Simulation summary

We ran r2SCAN on intermetallic LuMgAg in P-62m, No. 189 and found that its incompressibility is 67 GPa.